CdHg4SeTe4 (space group R3m)
functional: r²SCAN+D3(BJ)
formation enthalpy: -0.3 eV/atom

Ti₂CuAl₈ (space group P4/mmm)
functional: HSE06
remark: doubtful: it includes the strain energy of another functional's geometry
formation enthalpy: -0.3 eV/atom